Computed values

| Compound | Case | Functional | Remark | Lowest of the three principal elastic dipole components, charge +1, Fermi level pinned to the VBM (positive = lattice dilation) [eV] | Elastic dipole P_mid (intermediate eigenvalue, positive for outward expansion of the crystal), charge +1, EF = VBM [eV] | Largest principal elastic dipole component, q = +1, Fermi level referenced to and set at the VBM (positive sign for lattice dilation) [eV] |
|---|---|---|---|---|---|---|
| 4H-SiC | Sc_Si–Si_C complex, ground-state configuration in each charge state | r2SCAN meta-GGA | not checked against measurements | 12.0 | 28.5 | 36.4 |